{"formula": "AgScCr2O8·2H2O", "sg": "P-1", "xc": "r2SCAN", "average on-site force constant of Ag [N/m]": 51, "average on-site force constant of Sc [N/m]": 240, "average on-site force constant of Cr [N/m]": 966, "average on-site force constant of O [N/m]": 321, "average on-site force constant of H [N/m]": 253}
{"formula": "Cs2Ba3Cu2Sb2S10", "sg": "C2/m", "xc": "r²SCAN+rVV10", "average on-site force constant of Cs [N/m]": 36, "average on-site force constant of Ba [N/m]": 58, "average on-site force constant of Cu [N/m]": 67, "average on-site force constant of Sb [N/m]": 185, "average on-site force constant of S [N/m]": 104}
{"formula": "LaZn2", "sg": "Imma", "xc": "r2SCAN", "average on-site force constant of La [N/m]": 70, "average on-site force constant of Zn [N/m]": 62}
{"formula": "Ho3Mn3Ga2Si", "sg": "P-62m", "xc": "r2SCAN", "average on-site force constant of Ho [N/m]": 111, "average on-site force constant of Mn [N/m]": 83, "average on-site force constant of Ga [N/m]": 105, "average on-site force constant of Si [N/m]": 112}
{"formula": "RbCeTe2", "sg": "R-3m", "xc": "r²SCAN+rVV10", "average on-site force constant of Rb [N/m]": 30, "average on-site force constant of Ce [N/m]": 95, "average on-site force constant of Te [N/m]": 65}
{"formula": "Sc2Te3", "sg": "C2/m", "xc": "r²SCAN+rVV10", "average on-site force constant of Sc [N/m]": 95, "average on-site force constant of Te [N/m]": 91}
{"formula": "ZnS2O7", "sg": "P-1", "xc": "r2SCAN", "average on-site force constant of Zn [N/m]": 135, "average on-site force constant of S [N/m]": 1256, "average on-site force constant of O [N/m]": 394}
{"formula": "H2SeO4", "sg": "P212121", "xc": "r²SCAN+rVV10", "average on-site force constant of H [N/m]": 200, "average on-site force constant of Se [N/m]": 955, "average on-site force constant of O [N/m]": 345}
{"formula": "Tl2ZrS3", "sg": "P21/m", "xc": "r²SCAN+rVV10", "average on-site force constant of Tl [N/m]": 32, "average on-site force constant of Zr [N/m]": 156, "average on-site force constant of S [N/m]": 97}
{"formula": "BaVN2", "sg": "Cmce", "xc": "r2SCAN", "average on-site force constant of Ba [N/m]": 83, "average on-site force constant of V [N/m]": 477, "average on-site force constant of N [N/m]": 211}
{"formula": "RbIn3Cr2O8(OH)6", "sg": "R-3m", "xc": "r2SCAN", "average on-site force constant of Rb [N/m]": 46, "average on-site force constant of In [N/m]": 284, "average on-site force constant of Cr [N/m]": 996, "average on-site force constant of O [N/m]": 319, "average on-site force constant of H [N/m]": 269}
{"formula": "Sr6TeSe5", "sg": "C2/m", "xc": "r²SCAN+rVV10", "average on-site force constant of Sr [N/m]": 74, "average on-site force constant of Te [N/m]": 87, "average on-site force constant of Se [N/m]": 71}
{"formula": "Ga2AlCrO6", "sg": "R3", "xc": "r²SCAN+U", "average on-site force constant of Ga [N/m]": 285, "average on-site force constant of Al [N/m]": 300, "average on-site force constant of Cr [N/m]": 402, "average on-site force constant of O [N/m]": 260}
{"formula": "SrTe2", "sg": "I4/mcm", "xc": "r²SCAN+rVV10", "average on-site force constant of Sr [N/m]": 61, "average on-site force constant of Te [N/m]": 79}
{"formula": "alpha-LiGaO2", "sg": "R-3m", "xc": "r2SCAN", "average on-site force constant of Li [N/m]": 50, "average on-site force constant of Ga [N/m]": 303, "average on-site force constant of O [N/m]": 206}
{"formula": "Ba5TeSe4", "sg": "Immm", "xc": "r²SCAN+rVV10", "average on-site force constant of Ba [N/m]": 66, "average on-site force constant of Te [N/m]": 70, "average on-site force constant of Se [N/m]": 55}
{"formula": "CoRu7", "sg": "P-6m2", "xc": "r2SCAN", "average on-site force constant of Co [N/m]": 152, "average on-site force constant of Ru [N/m]": 235}
{"formula": "BaCa(CO3)2", "sg": "P321", "xc": "r2SCAN", "average on-site force constant of Ba [N/m]": 110, "average on-site force constant of Ca [N/m]": 106, "average on-site force constant of C [N/m]": 892, "average on-site force constant of O [N/m]": 377}
{"formula": "Nb2SnC MAX phase", "xc": "r2SCAN", "average on-site force constant of Nb [N/m]": 229, "average on-site force constant of Sn [N/m]": 123, "average on-site force constant of C [N/m]": 221}
{"formula": "Sr2RhRuO6", "sg": "R-3", "xc": "r2SCAN", "average on-site force constant of Sr [N/m]": 115, "average on-site force constant of Rh [N/m]": 387, "average on-site force constant of Ru [N/m]": 465, "average on-site force constant of O [N/m]": 174}
{"formula": "CuCd2GaSe4", "sg": "I-42m", "xc": "r²SCAN+rVV10", "average on-site force constant of Cu [N/m]": 56, "average on-site force constant of Cd [N/m]": 95, "average on-site force constant of Ga [N/m]": 145, "average on-site force constant of Se [N/m]": 133}
{"formula": "hexagonal close-packed Ru", "xc": "r2SCAN", "average on-site force constant of Ru [N/m]": 245}
{"formula": "TbIr2Ge2", "sg": "P4/nmm", "xc": "r2SCAN", "average on-site force constant of Tb [N/m]": 70, "average on-site force constant of Ir [N/m]": 210, "average on-site force constant of Ge [N/m]": 191}
{"formula": "C14H16N14Zn", "sg": "C2/m", "xc": "r²SCAN+rVV10", "average on-site force constant of Zn [N/m]": 113, "average on-site force constant of C [N/m]": 837, "average on-site force constant of N [N/m]": 705, "average on-site force constant of H [N/m]": 232}